Relaxed structures from a DFT study of SiH3 adsorbed on Mo(321) precovered with 6.3 Br per nm²

They can include metastable forms and reference structures, such as a clean host or a free molecule. Learned potentials proposed many of the starting structures, and made any amorphous part.

A slab (Br7H3Mo66Si), relaxed in rev-vdW-DF2 with the first 30 atoms held:
77
Lattice="9.9571 0 0 -1.9914 11.1768 0 0 0 25" pbc="T T F"
Mo 0 0 6
Mo 7.966 1.863 6
Mo 5.974 3.726 6
Mo 3.983 5.588 6
Mo 1.991 7.451 6
Mo 0 9.314 6
Mo 2.987 0.532 6.841
Mo 0.996 2.395 6.841
Mo 8.961 4.258 6.841
Mo 6.97 6.121 6.841
Mo 4.978 7.983 6.841
Mo 2.987 9.846 6.841
Mo 5.974 1.065 7.683
Mo 3.983 2.927 7.683
Mo 1.991 4.79 7.683
Mo 0 6.653 7.683
Mo 7.966 8.516 7.683
Mo 5.974 10.379 7.683
Mo 8.961 1.597 8.525
Mo 6.97 3.46 8.525
Mo 4.978 5.322 8.525
Mo 2.987 7.185 8.525
Mo 0.996 9.048 8.525
Mo -0.996 10.911 8.525
Mo 3.983 0.266 9.366
Mo 1.991 2.129 9.366
Mo 0 3.992 9.366
Mo 7.966 5.854 9.366
Mo 5.974 7.717 9.366
Mo 3.983 9.58 9.366
Mo 6.971 0.803 10.206
Mo 4.984 2.654 10.219
Mo 2.994 4.528 10.244
Mo 1.015 6.389 10.213
Mo -0.972 8.26 10.204
Mo 7.005 10.116 10.206
Mo 0.04 1.329 11.025
Mo 6.005 5.028 11.048
Mo 7.995 3.175 11.066
Mo 4.024 6.888 11.079
Mo 2.041 8.761 11.075
Mo 0.059 10.643 11.08
Mo -0.982 5.595 11.85
Mo 5.012 0.011 11.9
Mo 3.009 1.865 11.912
Mo 0.999 3.713 11.894
Mo 7.007 7.447 11.876
Mo 5.005 9.291 11.863
Mo 7.99 0.486 12.697
Mo 0.05 7.944 12.741
Mo 7.97 9.805 12.708
Mo 5.95 2.347 12.823
Mo 3.968 4.168 12.752
Mo 1.982 6.034 12.82
Mo 0.997 1.092 13.526
Mo 8.934 2.945 13.476
Mo 6.927 4.893 13.459
Mo 4.994 6.597 13.475
Mo 3.078 8.636 13.479
Mo 0.987 10.405 13.531
Mo -0.093 5.298 14.278
Mo 7.982 7.151 14.281
Mo 6.047 9.124 14.338
Mo 4.041 10.82 14.292
Mo 3.948 1.532 14.394
Mo 1.919 3.414 14.412
Si 8.976 0.351 15.033
H 0.689 0.582 15.28
Br 6.949 3.167 15.329
Br 3.044 6.775 15.287
Br 0.028 8.689 15.413
H 6.921 10.038 15.692
H 8.619 0.998 16.337
Br 3.606 3.191 16.368
Br 6.532 7.495 16.431
Br 4.981 0.108 16.534
Br 0.435 4.326 16.552

A slab (Br7H3Mo66Si), relaxed in rev-vdW-DF2 with the first 30 atoms held:
77
Lattice="9.9571 0 0 -1.9914 11.1768 0 0 0 25" pbc="T T F"
Mo 0 0 6
Mo 7.966 1.863 6
Mo 5.974 3.726 6
Mo 3.983 5.588 6
Mo 1.991 7.451 6
Mo 0 9.314 6
Mo 2.987 0.532 6.841
Mo 0.996 2.395 6.841
Mo 8.961 4.258 6.841
Mo 6.97 6.121 6.841
Mo 4.978 7.983 6.841
Mo 2.987 9.846 6.841
Mo 5.974 1.065 7.683
Mo 3.983 2.927 7.683
Mo 1.991 4.79 7.683
Mo 0 6.653 7.683
Mo 7.966 8.516 7.683
Mo 5.974 10.379 7.683
Mo 8.961 1.597 8.525
Mo 6.97 3.46 8.525
Mo 4.978 5.322 8.525
Mo 2.987 7.185 8.525
Mo 0.996 9.048 8.525
Mo -0.996 10.911 8.525
Mo 3.983 0.266 9.366
Mo 1.991 2.129 9.366
Mo 0 3.992 9.366
Mo 7.966 5.854 9.366
Mo 5.974 7.717 9.366
Mo 3.983 9.58 9.366
Mo 6.982 0.789 10.212
Mo 4.996 2.66 10.223
Mo 3.009 4.533 10.232
Mo 1.011 6.378 10.206
Mo -0.975 8.244 10.217
Mo 6.984 10.12 10.213
Mo 0.021 1.326 11.03
Mo 0.037 10.645 11.022
Mo 7.991 3.165 11.051
Mo 6.013 5.041 11.084
Mo 4.016 6.908 11.064
Mo 2.033 8.757 11.054
Mo 4.994 0.009 11.87
Mo 3.021 1.865 11.888
Mo 0.994 3.716 11.882
Mo -0.984 5.586 11.917
Mo 6.981 7.445 11.864
Mo 5.002 9.307 11.909
Mo 4.005 4.201 12.735
Mo 0.029 7.989 12.724
Mo 8.03 9.797 12.689
Mo 7.972 0.502 12.773
Mo 5.97 2.333 12.797
Mo 1.982 6.055 12.777
Mo 1.03 1.066 13.466
Mo 8.968 2.947 13.542
Mo 6.996 4.751 13.48
Mo 3.039 8.624 13.468
Mo 1.027 10.377 13.472
Mo 4.96 6.603 13.586
Mo 3.957 1.593 14.306
Mo 1.905 3.42 14.346
Mo 0.002 5.348 14.294
Mo 7.872 7.237 14.296
Mo 6.073 9.053 14.344
Mo 3.878 10.842 14.431
Si 9.1 0.22 15.017
H 0.765 0.554 15.225
Br 2.908 6.781 15.267
H 7.359 9.76 15.461
Br 6.238 5.655 15.823
Br 1.616 10.776 16.047
Br -0.167 3.474 16.135
Br -0.389 7.126 16.259
H 8.763 0.664 16.409
Br 3.544 3.152 16.364
Br 4.786 9.556 16.578

A slab (Br7H3Mo66Si), relaxed in rev-vdW-DF2 with the first 30 atoms held:
77
Lattice="9.9571 0 0 -1.9914 11.1768 0 0 0 25" pbc="T T F"
Mo 0 0 6
Mo 7.966 1.863 6
Mo 5.974 3.726 6
Mo 3.983 5.588 6
Mo 1.991 7.451 6
Mo 0 9.314 6
Mo 2.987 0.532 6.841
Mo 0.996 2.395 6.841
Mo 8.961 4.258 6.841
Mo 6.97 6.121 6.841
Mo 4.978 7.983 6.841
Mo 2.987 9.846 6.841
Mo 5.974 1.065 7.683
Mo 3.983 2.927 7.683
Mo 1.991 4.79 7.683
Mo 0 6.653 7.683
Mo 7.966 8.516 7.683
Mo 5.974 10.379 7.683
Mo 8.961 1.597 8.525
Mo 6.97 3.46 8.525
Mo 4.978 5.322 8.525
Mo 2.987 7.185 8.525
Mo 0.996 9.048 8.525
Mo -0.996 10.911 8.525
Mo 3.983 0.266 9.366
Mo 1.991 2.129 9.366
Mo 0 3.992 9.366
Mo 7.966 5.854 9.366
Mo 5.974 7.717 9.366
Mo 3.983 9.58 9.366
Mo 6.981 0.795 10.203
Mo 4.993 2.662 10.228
Mo 3.007 4.525 10.211
Mo 1.02 6.381 10.225
Mo -0.984 8.242 10.197
Mo 6.982 10.118 10.221
Mo 2.018 8.773 11.032
Mo 0.033 1.325 11.056
Mo 8.011 3.169 11.053
Mo 6.014 5.045 11.055
Mo 4.029 6.902 11.071
Mo 0.034 10.635 11.076
Mo 4.994 9.31 11.829
Mo 3.01 1.856 11.866
Mo 1.035 3.696 11.923
Mo -0.978 5.587 11.889
Mo 7 7.435 11.917
Mo 3.004 11.158 11.931
Mo 6 2.387 12.726
Mo 2.004 6.064 12.73
Mo 7.958 9.796 12.709
Mo 7.948 0.485 12.772
Mo 4.054 4.211 12.765
Mo -0.009 7.961 12.759
Mo 8.979 2.996 13.457
Mo 7.072 4.785 13.479
Mo 4.97 6.738 13.511
Mo 2.989 8.506 13.524
Mo 0.998 10.379 13.505
Mo 0.963 1.04 13.569
Mo 3.917 1.596 14.294
Mo 2.064 3.434 14.309
Mo 7.98 7.222 14.33
Mo 5.934 9.028 14.302
Mo 4.026 10.832 14.297
Mo 0.068 5.376 14.407
Si 0.981 7.839 15.077
Br 8.851 1.182 15.281
H 2.655 7.979 15.279
Br 4.162 5.002 15.382
Br 2.17 0.162 15.832
H 0.827 6.366 15.77
Br 7.727 5.189 16.033
Br 5.523 1.105 16.373
H 0.676 8.484 16.395
Br 7.27 8.717 16.445
Br 0.985 3.857 16.582

A slab (Br7H3Mo66Si), relaxed in rev-vdW-DF2 with the first 30 atoms held:
77
Lattice="9.9571 0 0 -1.9914 11.1768 0 0 0 25" pbc="T T F"
Mo 0 0 6
Mo 7.966 1.863 6
Mo 5.974 3.726 6
Mo 3.983 5.588 6
Mo 1.991 7.451 6
Mo 0 9.314 6
Mo 2.987 0.532 6.841
Mo 0.996 2.395 6.841
Mo 8.961 4.258 6.841
Mo 6.97 6.121 6.841
Mo 4.978 7.983 6.841
Mo 2.987 9.846 6.841
Mo 5.974 1.065 7.683
Mo 3.983 2.927 7.683
Mo 1.991 4.79 7.683
Mo 0 6.653 7.683
Mo 7.966 8.516 7.683
Mo 5.974 10.379 7.683
Mo 8.961 1.597 8.525
Mo 6.97 3.46 8.525
Mo 4.978 5.322 8.525
Mo 2.987 7.185 8.525
Mo 0.996 9.048 8.525
Mo -0.996 10.911 8.525
Mo 3.983 0.266 9.366
Mo 1.991 2.129 9.366
Mo 0 3.992 9.366
Mo 7.966 5.854 9.366
Mo 5.974 7.717 9.366
Mo 3.983 9.58 9.366
Mo 6.976 0.807 10.205
Mo 4.992 2.653 10.214
Mo 3.002 4.527 10.24
Mo 1.014 6.372 10.199
Mo -0.976 8.252 10.214
Mo 6.995 10.119 10.205
Mo 0.038 1.323 11.029
Mo 0.042 10.639 11.041
Mo 8.006 3.182 11.086
Mo 6.011 5.042 11.073
Mo 4.016 6.895 11.072
Mo 2.033 8.751 11.062
Mo 6.986 7.455 11.846
Mo 3.02 1.85 11.896
Mo 1.008 3.708 11.904
Mo -0.963 5.589 11.897
Mo 5.005 9.282 11.873
Mo 3.016 11.17 11.891
Mo 7.995 0.488 12.693
Mo 4.007 4.197 12.739
Mo 0.034 7.961 12.706
Mo 7.998 9.788 12.74
Mo 5.962 2.35 12.802
Mo 1.971 6.045 12.793
Mo 0.998 1.054 13.512
Mo 8.949 2.931 13.506
Mo 6.983 4.897 13.484
Mo 3.027 8.603 13.481
Mo 1.017 10.365 13.495
Mo 4.99 6.603 13.562
Mo 3.928 1.563 14.314
Mo -0.021 5.355 14.345
Mo 7.97 7.169 14.29
Mo 6.02 9.12 14.321
Mo 3.986 10.835 14.268
Mo 1.944 3.389 14.368
Si 8.97 0.283 15.03
H 0.673 0.545 15.266
Br 6.911 3.114 15.315
Br 2.86 6.725 15.254
H 6.962 9.936 15.688
Br 2.026 10.673 16.081
Br 6.035 7.242 16.155
H 8.615 0.914 16.345
Br -0.384 7.143 16.311
Br 3.645 3.107 16.375
Br 0.314 3.742 16.405

A slab (Br7H3Mo66Si), relaxed in rev-vdW-DF2 with the first 30 atoms held:
77
Lattice="9.9571 0 0 -1.9914 11.1768 0 0 0 25" pbc="T T F"
Mo 0 0 6
Mo 7.966 1.863 6
Mo 5.974 3.726 6
Mo 3.983 5.588 6
Mo 1.991 7.451 6
Mo 0 9.314 6
Mo 2.987 0.532 6.841
Mo 0.996 2.395 6.841
Mo 8.961 4.258 6.841
Mo 6.97 6.121 6.841
Mo 4.978 7.983 6.841
Mo 2.987 9.846 6.841
Mo 5.974 1.065 7.683
Mo 3.983 2.927 7.683
Mo 1.991 4.79 7.683
Mo 0 6.653 7.683
Mo 7.966 8.516 7.683
Mo 5.974 10.379 7.683
Mo 8.961 1.597 8.525
Mo 6.97 3.46 8.525
Mo 4.978 5.322 8.525
Mo 2.987 7.185 8.525
Mo 0.996 9.048 8.525
Mo -0.996 10.911 8.525
Mo 3.983 0.266 9.366
Mo 1.991 2.129 9.366
Mo 0 3.992 9.366
Mo 7.966 5.854 9.366
Mo 5.974 7.717 9.366
Mo 3.983 9.58 9.366
Mo 6.991 0.794 10.183
Mo 4.994 2.67 10.216
Mo 3.001 4.519 10.211
Mo 1.01 6.395 10.237
Mo -0.973 8.244 10.21
Mo 6.988 10.118 10.223
Mo 0.041 1.324 11.05
Mo 8.014 3.18 11.033
Mo 6.013 5.051 11.069
Mo 4.028 6.896 11.068
Mo 2.027 8.764 11.087
Mo 0.035 10.614 11.069
Mo 3.003 1.855 11.884
Mo 1.025 3.722 11.908
Mo -0.977 5.593 11.89
Mo 6.99 7.455 11.902
Mo 4.997 9.312 11.867
Mo 3.008 11.158 11.866
Mo 5.995 2.346 12.65
Mo 7.987 0.497 12.737
Mo 2.01 6.059 12.738
Mo 7.99 9.8 12.73
Mo 3.973 4.199 12.797
Mo -0.029 7.908 12.818
Mo 1.018 1.06 13.509
Mo 8.927 2.978 13.501
Mo 6.965 4.788 13.453
Mo 4.987 6.769 13.522
Mo 2.993 8.473 13.487
Mo 1.026 10.461 13.502
Mo 3.994 1.514 14.263
Mo 1.945 3.435 14.311
Mo 5.918 9.005 14.345
Mo 4.017 11.023 14.313
Mo -0.046 5.261 14.391
Mo 7.942 7.2 14.358
Si 8.027 1.223 15.16
H 8.142 2.872 15.23
Br 5.029 4.835 15.29
Br 1.044 8.586 15.284
H 6.256 1.286 15.499
Br 2.046 1.381 16.094
Br 7.726 9.058 16.217
Br 1.716 4.998 16.353
Br 4.315 9.498 16.437
H 8.587 0.869 16.502
Br 8.373 5.702 16.477

A slab (Br7Mo66), relaxed in rev-vdW-DF2 with the first 30 atoms held:
73
Lattice="9.9571 0 0 -1.9914 11.1768 0 0 0 25" pbc="T T F"
Mo 0 0 6
Mo 7.966 1.863 6
Mo 5.974 3.726 6
Mo 3.983 5.588 6
Mo 1.991 7.451 6
Mo 0 9.314 6
Mo 2.987 0.532 6.841
Mo 0.996 2.395 6.841
Mo 8.961 4.258 6.841
Mo 6.97 6.121 6.841
Mo 4.978 7.983 6.841
Mo 2.987 9.846 6.841
Mo 5.974 1.065 7.683
Mo 3.983 2.927 7.683
Mo 1.991 4.79 7.683
Mo 0 6.653 7.683
Mo 7.966 8.516 7.683
Mo 5.974 10.379 7.683
Mo 8.961 1.597 8.525
Mo 6.97 3.46 8.525
Mo 4.978 5.322 8.525
Mo 2.987 7.185 8.525
Mo 0.996 9.048 8.525
Mo -0.996 10.911 8.525
Mo 3.983 0.266 9.366
Mo 1.991 2.129 9.366
Mo 0 3.992 9.366
Mo 7.966 5.854 9.366
Mo 5.974 7.717 9.366
Mo 3.983 9.58 9.366
Mo 6.987 0.798 10.209
Mo 4.996 2.662 10.229
Mo 3.006 4.523 10.206
Mo 1.016 6.383 10.225
Mo -0.976 8.252 10.211
Mo 6.985 10.123 10.219
Mo 6.007 5.042 11.049
Mo 0.035 1.327 11.069
Mo 8.015 3.168 11.052
Mo 4.025 6.895 11.062
Mo 2.022 8.77 11.053
Mo 0.031 10.63 11.079
Mo 4.984 9.313 11.834
Mo 3.012 1.855 11.875
Mo 1.041 3.715 11.924
Mo -0.994 5.598 11.867
Mo 6.987 7.44 11.913
Mo 3.004 11.173 11.917
Mo 6.005 2.382 12.732
Mo 4.032 4.204 12.75
Mo 1.986 6.09 12.731
Mo 7.968 9.784 12.715
Mo 7.961 0.475 12.779
Mo -0.007 7.927 12.796
Mo 7.031 4.797 13.45
Mo 9.001 3.039 13.476
Mo 4.937 6.76 13.502
Mo 2.977 8.531 13.462
Mo 1.013 10.343 13.483
Mo 0.992 1.058 13.58
Mo 3.905 1.596 14.297
Mo 2.066 3.453 14.322
Mo 7.979 7.192 14.314
Mo 5.915 9.034 14.319
Mo 4.024 10.8 14.285
Mo -0.024 5.29 14.365
Br 8.894 1.232 15.291
Br 4.276 4.961 15.352
Br 2.196 0.046 15.821
Br 7.746 5.187 16.052
Br 5.548 1.099 16.349
Br 7.289 8.694 16.43
Br 1.093 4.324 16.558
